Calculated properties

compound; symmetry; case; theory; remark; result
Y2Si2O7 (amorphous); -; reaction Y-O + H2O → Y-OH + H-O of one molecule with one Y-O bond, at one 2.26 Å bond picked for a low product, with the attacked Y bonded to 8 O, and the leaving O to 1 Si and 2 Y at angles of 98° and 141° to the bond; r²SCAN+rVV10; "this method missed its lab check on reaction energies; a learned potential made the glass; other bonds change too; the search is unsure in glasses with a metal; the attacked bond doesn't fully break"; "change in Gibbs free energy on reaction at 1 bar per gaseous species and 25 °C -1.17 eV; change in Gibbs free energy on reaction at 1 bar per gaseous species and 400 °C -0.53 eV; change in Gibbs free energy on reaction at 1 bar per gaseous species and 900 °C 0.28 eV"
Pca2_1 Hf0.5Zr0.5O2 (110) slab in vacuum (8 cation layers); -; polar c axis, alternating Hf and Zr planes, under -3% biaxial strain, clean surfaces; one-shot HSE06 on r²SCAN+rVV10 orbitals and geometries; "not checked against measurements; it may have no barrier to the lower form; only metastable; the k-mesh can miss a band edge"; "ionisation energy (mean of both faces) 6.24 eV; depth of the conduction band minimum below the vacuum level, averaged over both faces 1.23 eV; calculated band gap (counting any surface states) 5.0 eV"
Fe/graphene (single adatom); -; -; rev-vdW-DF2; "the same calculation in r2SCAN+rVV10 missed its lab check on metal adatoms; functionals disagree on its spin"; energy change on adsorbing an isolated atom on the surface (negative if bound) -0.865 eV
Ga2O3 (amorphous); -; reaction Ga-O + H2O → Ga-OH + H-O of one molecule with one Ga-O bond, scission of one 1.79 Å bond chosen for its low-energy product, with 4 O around the attacked gallium and 2 Ga subtending 103° at the leaving oxygen; transition-state theory on r²SCAN+rVV10; "not checked against measurements; a learned potential made the glass; other bonds change too; may be several orders of magnitude too high; the search is unsure in glasses with a metal; includes the molecule's move from another atom, where it may react more easily; the attacked bond doesn't fully break; no tunnelling or back reaction"; log10 rate coefficient (s⁻¹, molecule already at the bond, 25 °C) 4.4
h-BN; -; point defect Ti_B; DD-RSH-CAM; -; "nearest-neighbour Ti–N distance, charge state -2 1.95 Å; distance of the Ti atom from the lattice site, charge -2 1.10 Å"
Al-Hf compound Al3Hf; #139; point defect O_i, Al3Ti-type structure; PBEsol; not checked against measurements; "ΔE_f relative to the most stable O site (Al-rich limit set by E_f = 0 for a native defect) 0.57 eV; ΔE_f relative to the most stable O site (Hf-rich limit set by E_f = 0 for a native defect) 0.00 eV; formation energy relative to the most stable O site, at the midpoint of the chemical potential range 0.00 eV"
CH2/Al3Ti(110) (Al-terminated); -; -; r²SCAN+rVV10//rev-vdW-DF2; the same calculation in rev-vdW-DF2 missed its lab check; formation energy (reference species: CH4(g), H2(g)) 0.89 eV
amorphous InGaZnO_x (In/Ga/Zn molar ratio 1/1/4); -; "Zn atom (bonded to 5 O; to 4 O without the defect; 2.57 Å from the defect) at interstitial H (charge +1; as a hydroxyl; nearest metals Zn at 2.3 Å, Zn at 2.4 Å, Zn at 2.5 Å, Zn at 2.6 Å and In at 2.7 Å)"; LAK on r²SCAN geometries; "such values missed their lab check; a learned potential made the glass"; ⁶⁷Zn quadrupolar coupling constant C_Q 20.3 MHz
(111) surface of TiN with a full oxygen overlayer where the next nitrogen layer would lie and hydrogen on every third oxygen atom; -; C atom (bonded to H, O and C, and to Ti of the surface) of intact adsorbed benzaldehyde, coverage 1.08 × 10¹⁴ cm⁻²; PBEsol ΔSCF on r²SCAN+rVV10 geometries; "its lab check passed, but had no case like this; an idealized termination; a bond of the surface opens"; Fermi-referenced C 1s XPS binding energy calibrated to a single measured peak 284.93 eV
amorphous InGaZnO4 of low density (5.53 g/cm³); -; "Zn atom (neighbours O at 1.93, 1.99, 2.02 and 2.14 Å; nearest metal Zn at 2.71 Å; 3.87 Å from the defect) at an O vacancy holding one H (charge 0; as H on metal; the missing O was bonded to 2 In and 1 Ga; nearest metals Ga at 1.7 Å, In at 2.6 Å, Ga at 2.9 Å, Zn at 3.2 Å and Ga at 3.5 Å)"; HSE06 on r²SCAN geometries; "not checked against measurements; a learned potential made the glass; it may ionize in a larger cell; the isotropic part lacks core polarization; this form is never the stable one in HSE06"; "A_iso(⁶⁷Zn) 26.1 MHz; ⁶⁷Zn hyperfine tensor eigenvalue closest to zero 24.8 MHz; intermediate-magnitude principal value of the ⁶⁷Zn hyperfine tensor 25.8 MHz; largest-magnitude ⁶⁷Zn A-tensor principal component 27.7 MHz"
amorphous SiO2 with 4.1 OH per nm²; -; "etch step (*O)SiF3 + PF3(g) → *OPF2 + SiF4(g) (PF3 breaking the last Si-O back bond; once the site has reacted with 2 HF), at the Si that starts bonded to F at 1.56, F at 1.57, F at 1.57 and O at 1.60 Å, whose 1.60 Å bond breaks, 1.45 nm² cell"; r²SCAN+rVV10; "not checked against measurements; a better way to the gas may need less; one patch of a glass that a learned potential made; one site of one small amorphous model; the surface is metastable, as it has a lower form"; desorption energy of the gas-phase product 0.33 eV
an N dangling bond (backed by three Ga) near the interface of SiO2 on the polar faces of GaN; -; 1.0 Å into the GaN from interface 2, the N face, (000-1), of GaN against SiO2, total charge 0, reaction: among the atoms of N-H + H′2, a step that breaks H-H and forms N-H and Si-H; HISS; "one path at one site in one model; not checked against measurements"; "initial state (IS) energy with the noninteracting neutral passivated defect and H2 gas molecule as the reference 1.46 eV; final-state energy relative to the isolated neutral passivated site and gas-phase H2 1.42 eV"
bare Ru(0001) surface; -; "reaction RuCp2 → C10H9Ru* + H* (by C-H scission; RuCp2 = bis(cyclopentadienyl)ruthenium) at a full inhibitor layer of butylphosphonic acid (bound by BuPO3H2 → PC4H10O3* + ½ H2; 5.7 per nm²), less one molecule per cell,, slab cell with a surface area of 1.57 nm²"; r²SCAN+rVV10; "an unconfirmed saddle; the reference layer relaxed to a lower form"; "d(C–H) of the reacting pair at the TS 1.64 Å; d(H–Ru) of the reacting pair at the TS 3.40 Å; d(C–Ru) of the reacting pair at the TS 2.06 Å"
adsorbed Mo(C6H6)2 on bare Mo(110); -; coverage 0.89 per nm², reacted: split into MoC12H11 (on Mo) and H (on Mo), 3 Mo-C and 2 C-H bonds opened and 1 Mo-H bond formed; rev-vdW-DF2; "the same calculation in r2SCAN+rVV10 missed its lab check; other products may be lower"; energy change on reactive adsorption of the gas-phase molecule (negative if exothermic) -3.75 eV
Hf2Si2O5N2 (amorphous); -; reaction Si-O + HF → Si-F + H-O of one molecule with one Si-O bond, at one 1.6 Å bond picked for a low transition state, with the attacked Si bonded to 3 O and 1 N, and the leaving O to 1 Si and 1 Hf at an angle of 137° to the bond; r²SCAN on r²SCAN+rVV10 geometries; "the same calculation in r2SCAN+rVV10 missed its lab check on reaction energies; a learned potential made the glass; other bonds change too; the search is unsure in glasses with a metal; the attacked bond doesn't fully break"; ΔE_rxn (vs. free molecule + empty glass, negative = favourable) -0.68 eV
pristine Cu(111); -; "C atom (bonded to 3 H and Si; one of 3 alike) of intact adsorbed SiMe3(NMe2), coverage 1.14 × 10¹⁴ cm⁻²"; r²SCAN ΔSCF on r²SCAN+rVV10 geometries; "not checked against measurements; the hole is probably overscreened in this small cell"; "C 1s BE shift from C attached to 3 H and one Si in TMSDMA vapor, after addition of the adsorbate-free substrate's work function -0.70 eV; C 1s binding energy shift due to final-state screening (reference: carbon attached to 3 H and one Si in an isolated SiMe3(NMe2) molecule, after addition of the work function of the surface without adsorbate) -2.05 eV"
gas-phase OH⁺ formation via e⁻ + InF(OH)2 → InF(OH) + OH⁺ + 2e⁻; -; -; r²SCAN-D4//ωB97X-D3(BJ); not checked against measurements; minimum energy thermochemically required for the reaction at 0 K 16.29 eV
Si substituting for Co at the Σ9 (221)[1-10] symmetric tilt grain boundary in fluorite CoSi2; -; one antisite per 1.27 nm² of boundary area; PBEsol; not checked against measurements; embrittling potency per antisite atom in the Rice-Wang model, in the sign convention negative = embrittler and positive = cohesion enhancer, for the most stable site on either fracture surface -1.16 eV
Al(CH3)2ClF* + RhF5* -> Rh(CH3)F5* + Al(CH3)ClF* on Al/Rh-terminated RhAl (110); -; -; rev-vdW-DF2; "this method missed its lab check; only an estimate, as no saddle converged; further bonds break past the saddle"; activation barrier from reactants adsorbed at infinite separation 0.95 eV
tetragonal (P42/nmc) HfO2 with Y on 3.12% of the cation sites and Ta on 3.12% of the cation sites; -; stress-free, one quasi-random Hf30YTaO64 cell; LDA; "the same calculation in r2SCAN+rVV10 missed its lab check; the cell is held, and may deform if free"; "one third of the trace of the static dielectric tensor at fixed strain 61.0; smallest principal value of ε_r^S (static) 19.1; intermediate principal static dielectric constant at constant strain 77.5; largest principal static ε_r at constant strain 86.5"
gas-phase electron-impact dissociative ionization Se(SiH3) + e⁻ → SiH3⁺ + Se + 2e⁻; -; -; CCSD(T)//ωB97X-D3(BJ); not checked against measurements; minimum energy thermochemically required for the reaction at 0 K 11.18 eV
amorphous InGaZnO_x (In/Ga/Zn molar ratio 4/1/1); -; "O atom (bonded to 3 In and 1 Zn; 2.57 Å from the defect) at an O vacancy holding one H (charge +1; as H on metal; the missing O was bonded to 3 In and 1 Zn; nearest metals Zn at 1.9 Å, In at 2.1 Å, In at 2.2 Å, In at 2.4 Å and In at 3.6 Å)"; r²SCAN; "such values missed their lab check; a learned potential made the glass"; "nuclear quadrupole coupling constant C_Q of ¹⁷O 4.48 MHz; asymmetry parameter η of the electric field gradient tensor 0.43"
OH⁺ formation by elimination of neutral MoCl4 from gas-phase MoCl4(OH)⁺; -; -; ωB97M-V//ωB97X-D3(BJ); not checked against measurements; ΔE of dissociation at 0 K 6.14 eV
*OCHCHCO → *OCCHCO + *H over Co(0001); -; -; rev-vdW-DF2; this method missed its lab check; "activation energy (E_a) relative to the adsorbed reactant state 0.26 eV; E_TS − E(gas-phase reactant) -1.82 eV"